ordered Sn0.5Si0.5O2 (No. 4) was studied in PBE, where its electron effective mass m* equals 0.62 m_e.
AlBN2 (No. 156) (pressurized to 16 GPa) was studied in PBE, where its electron effective mass m* equals 0.49 m_e.
Within PBEsol, Nb2S5 (No. 59) (remark: doubtful) is found to have an electron effective mass m* of 0.58 m_e.
Pb2ZrTiO6 (I4/m) was studied in r2SCAN (remark: doubtful), where its electron effective mass m* equals 0.85 m_e.
Within PBE, YScAl2N4 (No. 10) (remark: doubtful) is found to have an electron effective mass m* of 0.35 m_e.
Within PBEsol, ordered Na0.75Li0.25NbO3 (No. 5) (biaxial ε∥ = +1.5%, (001) plane) (remark: doubtful) is found to have an electron effective mass m* of 4.35 m_e.
Within PBEsol, TiSiO4 (No. 186) is found to have an electron effective mass m* of 2.76 m_e.
Within PBEsol, Na3InF6 (No. 225) is found to have an electron effective mass m* of 0.57 m_e.
Within PBE, ordered Sn0.5Si0.5C (No. 156) is found to have an electron effective mass m* of 0.37 m_e.
Within PBE, SnGe2O6 (C2) (+2.4% biaxial strain in the (001) plane, other dimensions held) is found to have an electron effective mass m* of 0.43 m_e.
AlBiFe2O6 (No. 146) (under uniaxial strain of -0.75% in the [0001] direction) was studied in PBEsol, where its electron effective mass m* equals 1.63 m_e.
ordered Na0.5Li0.5NbO3 (No. 146) ((0001) plane strained biaxially by +2%, remaining dimensions unchanged) was studied in PBEsol, where its electron effective mass m* equals 1.12 m_e.